DFT results

At the r²SCAN level, rhombohedral ordered Cu<sub>3</sub>Se<sub>1.5</sub>S<sub>0.5</sub> (R3) shows an average DOS within approximately ±0.4 eV of the Fermi level of 0.674 states/eV per atom, a maximum zone-centre vibrational frequency of the computational cell of 265.5 cm^-1 and a mixing energy relative to Cu<sub>3</sub>S<sub>2</sub> and Cu<sub>3</sub>Se<sub>2</sub> in the R32 structure of 3.468 meV atom⁻¹.

At the rev-vdW-DF2 level, hexagonal Mo<sub>6</sub>RuAlC<sub>4</sub> (P-6m2) shows an average DOS within approximately ±0.4 eV of the Fermi level of 0.671 states/eV per atom.